An In atom (bonded to 6 O; 3.94 Å from the defect) at interstitial H (charge -1; as H on metal; nearest metals Zn at 1.6 Å, Zn at 1.8 Å, In at 2.7 Å, In at 2.7 Å and Zn at 3.2 Å) in amorphous InGaZnO4 (a-InGaZnO4) was studied in DFT-r2SCAN (remark: not checked against measurements; a learned potential made the glass; usually not the lowest form at this charge; includes a lasting rearrangement of the glass; without the cell's charged background, about 0.2 eV higher per unit of positive charge; with the core hole its sign may differ), where its initial-state In 1s binding-energy shift (relative to its element's mean in the defect-free film) equals -0.23 eV and its initial-state In 1s binding-energy shift (relative to the same atom without the defect) equals 0.00 eV. Within DFT-r2SCAN, an In atom (bonded to 6 O; 2.61 Å from the defect) at interstitial H (charge -1; as a hydroxyl; nearest metals Zn at 2.5 Å, In at 2.6 Å, In at 2.6 Å, In at 3.0 Å and In at 3.3 Å) in amorphous In-Ga-Zn oxide (In:Ga:Zn = 10:1:1) (remark: not checked against measurements; a learned potential made the glass; it may ionize in a larger cell; metals trap two of the electrons, and in HSE06 such forms are almost never as stable as charge +1; without the cell's charged background, about 0.2 eV higher per unit of positive charge; with the core hole its sign may differ) is found to have an initial-state In 1s binding-energy shift (relative to its element's mean in the defect-free film) of 0.08 eV and an initial-state In 1s binding-energy shift (relative to the same atom without the defect) of 0.39 eV. An In atom (bonded to 6 O; 3.36 Å from the defect) at an O vacancy holding one H (charge +1; as H on metal; the missing O was bonded to 1 In and 2 Ga; nearest metals Ga at 2.1 Å, In at 2.3 Å, Ga at 2.7 Å, Ga at 3.3 Å and In at 3.5 Å) in amorphous In-Ga oxide (In:Ga = 3:1) was studied in DFT-r2SCAN (remark: not checked against measurements; a learned potential made the glass; without the cell's charged background, about 0.2 eV higher per unit of positive charge; with the core hole its sign may differ), where its initial-state In 1s binding-energy shift (relative to its element's mean in the defect-free film) equals 0.49 eV and its initial-state In 1s binding-energy shift (relative to the same atom without the defect) equals -0.07 eV. Within DFT-r2SCAN, an In atom (bonded to 6 O; 3.78 Å from the defect) (the lower in shift of 2 such) at an O vacancy holding two H (charge +2; as one H on metal and a hydroxyl; the missing O was bonded to 2 In, 1 Ga and 1 Zn; nearest metals In at 1.6 Å, Ga at 2.4 Å, In at 2.5 Å, Zn at 2.8 Å and In at 3.7 Å) in a-InGaZnO (In:Ga:Zn = 4:1:1) (remark: not checked against measurements; a learned potential made the glass; without the cell's charged background, about 0.2 eV higher per unit of positive charge; with the core hole its sign may differ) is found to have an initial-state In 1s binding-energy shift (relative to its element's mean in the defect-free film) of -0.03 eV and an initial-state In 1s binding-energy shift (relative to the same atom without the defect) of 0.05 eV.